DFT results

crystal  symmetry  case  functional  defect formation energy ΔH_D,q (q = +2, E_F = E_V) [eV]  defect formation energy ΔH_D,q (q = +1, E_F = E_V) [eV]  defect formation energy ΔH_D,q (q = -1, E_F = E_V) [eV]  defect formation energy ΔH_D,q (q = -2, E_F = E_V) [eV]
Ba2NdSbO6  R-3  Ba vacancy, in the growth that favours it most  r2SCAN with HSE06 band edges  3.48  3.16  4.59  5.64